Calculated properties

HSE06 predicts that Mn substituting for Bi in rhombohedral BiFeO3 (R3c) (1 in 6) (remark: doubtful: it includes the strain energy of another functional's geometry) has a substitution energy E_sub of -0.03 eV. WC predicts that a monoclinic KRuO3(010) slab (P21/c) (film thickness 8.2 Å) has a maximum local spin moment of 0.517 Bohr magnetons. r²SCAN gives a neutral Zr antisite on the Ti site (Zr_{Ti}) in orthorhombic ordered Zr0.5Ti0.5AsTe (Imm2) (30-atom host supercell) an electronic DOS in a window of about ±0.4 eV centered on the Fermi energy of 0.203 states/eV per atom. HSE06 predicts that a rhombohedral ordered Ba0.5Ca0.5F(10-10) slab (R-3m) (film thickness 6.3 Å) (remark: doubtful: it includes the strain energy of another functional's geometry) has a surface formation energy of 0.51 J/m2. WC predicts that a W dopant on a Ti site (W_{Ti}) in MAX-phase Ti2GaC (1-in-16 replacement) has an electronic DOS in a window of about ±0.4 eV centered on the Fermi energy of 0.377 states/eV per atom. SG4 predicts that a neutral Pd monovacancy (V_{Pd}) (site 2 of 3) in monoclinic CaPd6Cu6 (C2/m) (26-atom host supercell) has an electronic DOS in a window of about ±0.4 eV centered on the Fermi energy of 0.394 states/eV per atom. SevenNet-l3i5 (machine-learned potential) gives orthorhombic NdIrInAl3Ga (Fmmm) (remark: not the ground state) a bulk elastic modulus of 88 GPa. LDA gives Ti5Sn3 (P63/mcm) an electronic DOS in a window of about ±0.4 eV centered on the Fermi energy of 0.996 states/eV per atom.